Crystal, Symmetry, Theory, Shear modulus [GPa], Young's modulus [GPa], measured
CaCu3Zn2 intermetallic, Cmmm, DFT-r2SCAN, 39, 103, -
layered Li2MnO3, C2/m, r²SCAN+rVV10, 95, 229, -
AgCuIn2Te2Se2, C2, r²SCAN+rVV10, 17, 46, -
thallium beryllium tin telluride (Tl2BeSnTe4), I-42m, r²SCAN+rVV10, 15, 39, -
CuAl2-type iron distannide, -, DFT-r2SCAN, 61, 147, -
Pd3AgBi intermetallic, P21/m, DFT-r2SCAN, 27, 76, -
Au4In3Pb3, P3m1, DFT-r2SCAN, 18, 49, -
tantalum niobium gold carbide (Ta2Nb2AuC3), P63/mmc, DFT-r2SCAN, 94, 251, -
fluoranil, P21/c, r²SCAN+D4, 5, 13, -
gadolinium gold telluride (GdAuTe2), P-421m, DFT-r2SCAN, 21, 55, -
NaGe3SbTe5, Cm, r²SCAN+rVV10, 20, 50, -
Chevrel-phase NaMo6Se8, -, DFT-r2SCAN, 15, 41, -
silver zinc indium sulfide (AgZn2InS4), I-4, DFT-r2SCAN, 24, 65, -
lithium barium telluride (Li2BaTe2), I4/mmm, r²SCAN+rVV10, 19, 48, -
magnesium zinc telluride (MgZnTe2), P-4m2, DFT-r2SCAN, 18, 47, -
MgAuZn, Pnma, DFT-r2SCAN, 13, 38, -
VMnCo4Si2, R-3m, DFT-r2SCAN, 121, 309, -
K2CrOF5, Cmcm, r²SCAN+U, 10, 27, -
CaV2(AsO4)2F2, C2, r²SCAN+U, 41, 106, -
Al6C3N2, R-3m, r²SCAN+rVV10, 119, 293, -
rubidium silver zirconium sulfide (RbAgZrS3), Cmcm, r²SCAN+rVV10, 27, 67, -
Ti4WIr3 intermetallic, I4/mmm, DFT-r2SCAN, 84, 225, -
BaZnGa intermetallic, P-6m2, DFT-r2SCAN, 14, 38, -
YMgGa intermetallic, P-62m, DFT-r2SCAN, 54, 126, -
forsterite (magnesium orthosilicate), Pnma, r²SCAN+rVV10, 86, 212, "shear modulus 81.1 GPa (forsterite (olivine), single crystal, 298 K, isotropic average), Young's modulus 201 GPa (orthorhombic, 293 K, polycrystal average from single-crystal data)"
holmium magnesium titanium oxide (Ho2MgTiO6), P21/c, DFT-r2SCAN, 100, 253, -
Li3Pd2Ga3 intermetallic, R3m, DFT-r2SCAN, 33, 89, -
Nb2Mn3Al intermetallic, P63/mmc, DFT-r2SCAN, 104, 239, -
magnesium tantalate, Pc, r²SCAN+U, 80, 199, -
nickel metavanadate, P-1, r²SCAN+U, 61, 154, -
La5Te7, C2/m, DFT-r2SCAN, 20, 52, -
CsAsTeO6, P312, DFT-r2SCAN, 30, 77, -